crystal & space group & case & theory & remark & EA [eV] \\
\hline
YTlSSe(11-20) surface & P6$_3$mc & 4.0 Å film & PBEsol & - & 2.89 \\
ZnVO$_3$(100) surface & Pnma & 5.1 Å film & r2SCAN+D3(BJ) & - & 4.10 \\
Li$_2$PdBr$_6$ & P-31m & 2D sheet, 2 layers & r2SCAN+D3(BJ) & - & 5.94 \\
NaFeGe$_2$O$_6$(110) surface & C2/c & 13.1 Å film & HSE06 & not the ground state & 4.31 \\
Hf$_3$S$_2$SeTe$_3$ & R3 & 2D sheet, 1 layer & r2SCAN+D3(BJ) & - & 4.65 \\
Zr2N2O & C2/m & (010) surface, 4.3 Å film & r2SCAN & - & 2.21 \\
SrGe$_2$I$_6$ & C2/m & 2D sheet, 2 layers & r2SCAN+rVV10 & - & 3.71 \\
Zr$_2$TiS$_6$ & - & neutral vacant S site (next to 2 Ti and 1 Zr) in a sheet, 27-atom cell & HISS & doubtful & 5.08 \\
HgSnS & P21/m & (010) surface, 11.9 Å film & PBEsol+D3 & - & 4.20 \\
MgCdZn$_2$Te$_4$(11-20) surface & P3m1 & 4.4 Å film & HISS & - & 2.81 \\
SnI$_2$ & C2/m & 2D sheet, 1 layer & MGGAC & - & 3.49 \\
BaZnTiSe$_4$(100) surface & P4/nbm & 4.1 Å film & r2SCAN & - & 3.54 \\